Simulation summary

MS-PBEl gives a gallium-on-magnesium substitution in MgO (magnesium monoxide) (3.7% Ga) (remark: doubtful) a net spin moment of the cell of 0.999 μB and a largest spin moment on one atom of 0.393 μB.
DD-RSH-CAM gives a calcium-on-copper substitution in hexagonal CuCNS (#186) (1 in 8) (remark: doubtful) a net spin moment of the cell of 0.500 μB and a largest spin moment on one atom of 0.022 μB.
HLE16 gives Ga substituting for Ge in CaB2GeO6 (R-3) (1 in 4) a net spin moment of the cell of 1.001 μB and a largest spin moment on one atom of 0.092 μB.
TASK gives neutral molybdenum on the nickel site in rhombohedral MoNiF6 (#148) (32-atom cell) a net spin moment of the cell of 0.000 μB and a largest spin moment on one atom of 2.661 μB.
PBE0-1/3 gives a neutral lithium vacancy in monoclinic ReCa2LiO6 (#12) (40-atom cell) a net spin moment of the cell of 1 μB and a largest spin moment on one atom of 0.134 μB.
DFT-r2SCAN gives a titanium-on-vanadium substitution in triclinic VBiMnO5 (#1) (1 in 4) a net spin moment of the cell of 1 μB and a largest spin moment on one atom of 4.244 μB.
DFT-r2SCAN predicts that a palladium-on-rhodium substitution in trigonal CoRhRu (#156) (1 in 9) (remark: doubtful) has a net spin moment of the cell of 19.37 μB.
DFT-r2SCAN predicts that a neutral silver vacancy in rhombohedral AgCa2O6At (#146) (40-atom cell) (remark: doubtful) has a net spin moment of the cell of 0.333 μB and a largest spin moment on one atom of 0.056 μB.
r²SCAN+D3(BJ)-ATM predicts that Cu substituting for Ga (site 2 of 2) in CaGa4O7 (C2/c) (1 in 8) has a net spin moment of the cell of 2 μB and a largest spin moment on one atom of 0.981 μB.
DFT-HSE06 gives a potassium-on-barium substitution (9-fold site) in trigonal MnBa3Sb2O6 (#147) (1 in 9) a net spin moment of the cell of 14.69 μB and a largest spin moment on one atom of 4.370 μB.
DFT-PBEsol predicts that a silver-on-mercury substitution in rhombohedral HgK2Cs2Sb2 (#166) (1 in 4) has a net spin moment of the cell of 0.981 μB and a largest spin moment on one atom of 0.116 μB.
rVV10 predicts that an iron-on-copper substitution in monoclinic MnCuBr6 (#12) (1 in 4) has a net spin moment of the cell of 13.43 μB and a largest spin moment on one atom of 3.506 μB.
DFT-r2SCAN gives a neutral sodium vacancy (site 4 of 4) in monoclinic FeNa4O3 (#9) (32-atom cell) (remark: doubtful: the run may have ended in a false, metastable or unconverged electronic or spin state) a net spin moment of the cell of 15 μB.
r²SCAN+rVV10 predicts that a nickel-on-silver substitution (site 4 of 4) in monoclinic CdAg4Ge2S7 (#9) (1 in 8) has a net spin moment of the cell of 1 μB and a largest spin moment on one atom of 0.897 μB.
DFT (LDA) predicts that a tungsten-on-gallium substitution in β-gallium monoselenide (#194) (1 in 16) (remark: doubtful: the moment doesn't fit the electron count, so bands are partly filled on this k-mesh) has a net spin moment of the cell of 0.778 μB and a largest spin moment on one atom of 0.454 μB.
r²SCAN+D3(BJ)-ATM gives a neutral zinc vacancy (site 2 of 2) in orthorhombic ordered Mg0.5Zn0.5O (#65) (24-atom cell) (remark: doubtful: the moment doesn't fit the electron count, so bands are partly filled on this k-mesh) a net spin moment of the cell of 1.75 μB and a largest spin moment on one atom of 0.218 μB.
HSEsol predicts that a neutral iron vacancy in trigonal BiFe2Ba3O9 (#164) (30-atom cell) has a net spin moment of the cell of 10 μB and a largest spin moment on one atom of 3.711 μB.
r²SCAN+D3(BJ) predicts that a phosphorus-on-selenium substitution in tetradymite-type Bi2Se2Te (1 in 14) (remark: doubtful) has a net spin moment of the cell of 0.500 μB and a largest spin moment on one atom of 0.136 μB.
DFT-PBEsol gives a neutral phosphorus vacancy in orthorhombic B3N2P (#21) (72-atom cell) a net spin moment of the cell of 1 μB and a largest spin moment on one atom of 0.102 μB.
r²SCAN+rVV10 predicts that a sulfur-on-iodine substitution (next to 2 Ca and 1 Sr) in a sheet of CaSr2I6 (1 in 18) has a net spin moment of the cell of 1 μB and a largest spin moment on one atom of 0.602 μB.
r²SCAN+D3(BJ) gives a neutral iodine vacancy in triclinic AgC4NH3I (#2) (60-atom cell) a net spin moment of the cell of 1 μB and a largest spin moment on one atom of 0.043 μB.
r²SCAN+rVV10 predicts that a sulfur-on-chlorine substitution (site 2 of 2) in tetragonal Fr2AsCl5 (#107) (1 in 20) has a net spin moment of the cell of 1 μB and a largest spin moment on one atom of 0.216 μB.
r²SCAN+rVV10 predicts that a titanium-on-copper substitution in tetragonal CuO (copper monoxide) (#131) (1 in 16) (remark: doubtful: the cells may be in different spin or electronic states, so their differences needn't come from the stated change) has a net spin moment of the cell of 1.628 μB.
DFT-PBEsol predicts that neutral sulfur on the phosphorus site in orthorhombic TlPS3 (#71) (40-atom cell) has a net spin moment of the cell of 1 μB and a largest spin moment on one atom of 0.164 μB.
DFT-PBEsol gives an arsenic-on-oxygen substitution (next to 4 Sc) in monoclinic ScO2 (scandium dioxide) (#12) (1 in 16) a net spin moment of the cell of 1 μB and a largest spin moment on one atom of 0.165 μB.
r²SCAN+rVV10 gives a neutral zinc vacancy in monoclinic ZnCd2S2Te (#8) (36-atom cell) (remark: doubtful) a net spin moment of the cell of 0.230 μB and a largest spin moment on one atom of 0.036 μB.
DFT-r2SCAN gives a neutral cesium vacancy (site 1 of 2) in monoclinic LaAcCs2S4 (#10) (32-atom cell) a net spin moment of the cell of 0.994 μB and a largest spin moment on one atom of 0.084 μB.
BEEF-vdW gives V substituting for Ag in Ag2CdGeS4 (Pmn21) (1 in 8) a net spin moment of the cell of 3.926 μB and a largest spin moment on one atom of 2.634 μB.
DFT-r2SCAN predicts that a titanium-on-antimony substitution in monoclinic SbFeO2F2 (#15) (1 in 6) (remark: doubtful) has a net spin moment of the cell of 0.066 μB and a largest spin moment on one atom of 4.079 μB.
r²SCAN+rVV10 predicts that a manganese-on-calcium substitution in tetragonal calcium wolframate (12.5% Mn) has a net spin moment of the cell of 5 μB and a largest spin moment on one atom of 4.569 μB.
DFT-r2SCAN gives an iron-on-silicon substitution in tetragonal SiO2 (silicon(IV) oxide) (#122) (25% Fe) a net spin moment of the cell of 4 μB.
DD-PBE0 predicts that a neutral Ga vacancy (site 2 of 4) in Ga4Al2PAs5 (Pm) (24-atom cell) (remark: doubtful) has a net spin moment of the cell of 0.498 μB and a largest spin moment on one atom of 0.079 μB.